Computed values

## PbGeS₃ (space group #14)
r2SCAN+rVV10 results
electron mass (at 6° from c): 0.48 m_e
electron mass (along b): 1.3 m_e
electron mass (at 6° from the normal to the bc plane): 1.6 m_e

## HfO(SO4) (space group Pnma)
DFT-r2SCAN results
electron mass (along b): 0.45 m_e
electron mass (along c): 3.6 m_e
electron mass (along a): 5.3 m_e

## C₃₆H₃₈ (space group #2)
r2SCAN+rVV10 results
electron mass (along a): 2.7 m_e

## C10H17NO3 (space group P21)
r2SCAN+rVV10 results
electron mass (at 24° from [10−1]): 0.98 m_e
electron mass (along b): 1.0 m_e
electron mass (at 13° from [101]): 1.5 m_e

## Er₂CF₂ (space group #164)
DFT-r2SCAN results
electron mass (in the ab plane): 0.45 m_e
electron mass (along c): 0.86 m_e

## SmPaSe4 (space group C2/m)
r2SCAN+rVV10 results
electron mass (along b): 2.7 m_e
electron mass (along c): 4.9 m_e

## Rb3TaCl2F6 (space group C2/m)
DFT-r2SCAN results
electron mass (along c): 12 m_e

## CsGaPu₂Cl₈ (space group #10)
r2SCAN+rVV10 results
electron mass (along c): 9.7 m_e
electron mass (along b): 13 m_e

## Y2VO5 (space group C2/c)
r2SCAN+U results
electron mass (at 4° from the normal to the bc plane): 14 m_e
electron mass (along b): 21 m_e

## Li₃Sr₂PaSe₆ (space group #12)
r2SCAN+rVV10 results
electron mass (at 10° from a): 35 m_e
electron mass (along b): 46 m_e

## Sn3GeS6 (space group P21/m)
r2SCAN+rVV10 results
electron mass (along b): 0.67 m_e
electron mass (at 11° from a): 1.1 m_e
electron mass (at 11° from the normal to the ab plane): 4.9 m_e

## Cd₂FeGeO₄ (space group #1)
r2SCAN+U results
electron mass (at 6° from a): 0.48 m_e
electron mass (at 3° from [01−1]): 0.95 m_e
electron mass (at 6° from [1−1−1]): 2.1 m_e

## KNaNpO₃ (space group #11)
DFT-r2SCAN results
electron mass (along b): 3.1 m_e
electron mass (at 14° from c): 32 m_e

## CsRbCu₂S₂ (space group #11)
r2SCAN+rVV10 results
electron mass (along b): 0.17 m_e
electron mass (at 8° from the normal to the ab plane): 1.1 m_e
electron mass (at 8° from a): 1.1 m_e

## BaTa₂N₄ (space group #9)
DFT-r2SCAN results
electron mass (along b): 1.3 m_e
electron mass (at 21° from the normal to the bc plane): 1.8 m_e
electron mass (at 21° from c): 3.6 m_e

## Pr₂H₂Br₃Cl (space group #156)
r2SCAN+rVV10 results
electron mass (in the ab plane): 2.5 m_e
electron mass (along c): 2.5 m_e